DFT results

[r²SCAN] Rh2BaAs2 (C2/c, no. 15): ħω_p = 2.42 eV, rms band velocity at the Fermi level = 3.40 ×10⁵ m/s, ρ_0λ product = 30.4 ×10⁻¹⁶ Ω m², lowest Drude plasma frequency = 2.13 eV, ω_p,max = 2.69 eV, ρλ product along the best axis = 25.5 ×10⁻¹⁶ Ω m²
[r²SCAN] Pd2BaGe2 (Cmcm, no. 63): ħω_p = 3.15 eV, rms band velocity at the Fermi level = 5.57 ×10⁵ m/s, ρ_0λ product = 29.0 ×10⁻¹⁶ Ω m², lowest Drude plasma frequency = 2.79 eV, ω_p,max = 3.37 eV, ρλ product along the best axis = 26.9 ×10⁻¹⁶ Ω m²
[r²SCAN] Al4Ni15V (P4/mmm, no. 123): ħω_p = 2.44 eV, rms band velocity at the Fermi level = 2.30 ×10⁵ m/s, ρ_0λ product = 23.0 ×10⁻¹⁶ Ω m², lowest Drude plasma frequency = 1.66 eV, ω_p,max = 2.75 eV, ρλ product along the best axis = 18.0 ×10⁻¹⁶ Ω m²
[r²SCAN] La3Pd7Ge2 (I4/mmm): ħω_p = 3.18 eV, rms band velocity at the Fermi level = 3.75 ×10⁵ m/s, ρ_0λ product = 20.1 ×10⁻¹⁶ Ω m², lowest Drude plasma frequency = 2.66 eV, ω_p,max = 3.41 eV, ρλ product along the best axis = 17.2 ×10⁻¹⁶ Ω m²